Calculated properties

[r2SCAN+rVV10] Ge(100)-p(2×2) + 12.5 I/nm², adsorbed on the bare buckled-dimer surface, removal of one surface atom as GeI(g), periodic surface cell, 1.28 nm² in area (remark: not checked against measurements; a lower structure may exist; a rebuilt layer, which a real surface needn't reach; an upper bound; may include the layer's own relaxation): removal energy (at the easiest site found, with any ligands taken from the surface) = 2.42 eV